At the PBEsol level, a neutral Na interstitial in NaSn2 (C2/m) (24-atom cell, Na-rich) shows a formation energy of 0.49 eV.